With DFT-r2SCAN, we obtain for Li<sub>2</sub>PtF (lithium platinum fluoride) [R-3m] a net magnetic moment μ of 0.00 μ_B/atom.

With DFT-r2SCAN, we obtain for Ni<sub>4</sub>BeB<sub>4</sub> (nickel beryllium boride) [Immm] a net magnetic moment μ of 0.00 μ_B/atom.

Calculations on KNa<sub>2</sub>BF<sub>6</sub> [I-4m2] with r2SCAN+rVV10 yield a net magnetic moment μ of 0.00 μ_B/atom.

Calculations on Sn2SiF8 [C2] with rev-vdW-DF2 yield a net magnetic moment μ of 0.00 μ_B/atom.

Calculations on RbS<sub>3</sub> (rubidium sulfide) [C2] with r2SCAN+rVV10 yield a net magnetic moment μ of 0.00 μ_B/atom.

With DFT-r2SCAN, we obtain for strontium dibromide (SrBr<sub>2</sub>) [Pca2<sub>1</sub>] a net magnetic moment μ of 0.00 μ_B/atom.

Calculations on ordered Sn<sub>0.5</sub>Si<sub>0.5</sub>O<sub>2</sub> [I4<sub>1</sub>/a] with DFT-r2SCAN yield a net magnetic moment μ of 0.00 μ_B/atom.

Calculations on KNaTeO₃ [P-3] with DFT-r2SCAN yield a net magnetic moment μ of 0.00 μ_B/atom.

With DFT-r2SCAN, we obtain for lead tetrafluoroberyllate (PbBeF<sub>4</sub>) [Pnma] a net magnetic moment μ of 0.00 μ_B/atom.

With DFT-r2SCAN, we obtain for Ta<sub>2</sub>H<sub>7</sub>SiAs<sub>3</sub>O<sub>18</sub> [Pc] a net magnetic moment μ of 0.00 μ_B/atom.

With DFT-r2SCAN, we obtain for beryllium monoxide (BeO) [Pbca] a net magnetic moment μ of 0.00 μ_B/atom.

With DFT-r2SCAN, we obtain for Rb<sub>2</sub>LiNbO<sub>4</sub> (rubidium lithium niobium oxide) [P2<sub>1</sub>] a net magnetic moment μ of 0.00 μ_B/atom.

With r2SCAN+rVV10, we obtain for trimagnesium diphosphide (Mg<sub>3</sub>P<sub>2</sub>) [R-3c] a net magnetic moment μ of 0.00 μ_B/atom.

With DFT-PBEsol, we obtain for the Ba-Pd-Al compound BaPd<sub>2</sub>Al<sub>2</sub> [I4/mmm] a net magnetic moment μ of 0.00 μ_B/atom.

With DFT-r2SCAN, we obtain for orthorhombic K$_2$ZnOS [Ima2] a net magnetic moment μ of 0.00 μ_B/atom.

With DFT-r2SCAN, we obtain for CaTaN<sub>2</sub> (calcium tantalum nitride) [Fd-3m] a net magnetic moment μ of 0.00 μ_B/atom.